## gaseous BiI, name: bismuth monoiodide
ωB97X-D3(BJ) results
Hirshfeld charge on the Bi atom: 0.16 e
Hirshfeld charge on the I atom: -0.16 e
Hirshfeld spin population on the Bi atom: 1.81
Hirshfeld spin population on the I atom: 0.18

## gaseous Bi(SH)2⁻, singlet, anion of: bis(sulfanyl)bismuth
ωB97X-D3(BJ) results
Hirshfeld charge on the Bi atom: -0.28 e
Hirshfeld charge on each sulfanyl ligand: -0.36 e

## gaseous BiCl3⁻, doublet, anion of: bismuth trichloride
ωB97X-D3(BJ) results
Hirshfeld charge on the Bi atom: 0.32 e
least positive Hirshfeld charge on one Cl atom: -0.49 e
most positive Hirshfeld charge on one Cl atom: -0.33 e
Hirshfeld spin population on the Bi atom: 0.84
lowest Hirshfeld spin population on one Cl atom: 0.05
highest Hirshfeld spin population on one Cl atom: 0.06

## gaseous BiPh3⁻, doublet, anion of: triphenylbismuth
ωB97X-D3(BJ) results
remark: the ion is at best metastable
Hirshfeld charge on the Bi atom: 0.18 e
least positive Hirshfeld charge on one phenyl ligand: -0.42 e
most positive Hirshfeld charge on one phenyl ligand: -0.35 e
Hirshfeld spin population on the Bi atom: 0.47
lowest Hirshfeld spin population on one phenyl ligand: 0.10
highest Hirshfeld spin population on one phenyl ligand: 0.21

## gaseous Bi(OtBu)3⁺, doublet, cation of: tris(tert-butoxo)bismuth
ωB97X-D3(BJ) results
Hirshfeld charge on the Bi atom: 0.79 e
least positive Hirshfeld charge on one tert-butoxo ligand: -0.06 e
most positive Hirshfeld charge on one tert-butoxo ligand: 0.33 e
Hirshfeld spin population on the Bi atom: 0.01
lowest Hirshfeld spin population on one tert-butoxo ligand: 0.00
highest Hirshfeld spin population on one tert-butoxo ligand: 0.98

## gaseous BiO, name: bismuth monoxide
ωB97X-D3(BJ) results
Hirshfeld charge on the Bi atom: 0.43 e
Hirshfeld charge on the O atom: -0.43 e
Hirshfeld spin population on the Bi atom: 0.77
Hirshfeld spin population on the O atom: 0.23

## gaseous Bi(NH2)2⁻, singlet, anion of: diamidobismuth
ωB97X-D3(BJ) results
Hirshfeld charge on the Bi atom: -0.31 e
Hirshfeld charge on each amido ligand: -0.35 e

## gaseous BiH3, name: bismuth trihydride
ωB97X-D3(BJ) results
Hirshfeld charge on the Bi atom: 0.20 e
Hirshfeld charge on each H atom: -0.07 e